1. TiCrN2 (R-3m), at 6 GPa: PBEsol average volume per atom 8.7 Å3/atom
2. ordered Sn0.125Ge0.125Si0.75 (R3m), (0001) plane strained biaxially by +1.2%: SevenNet-0 (machine-learned potential) average volume per atom 22.5 Å3/atom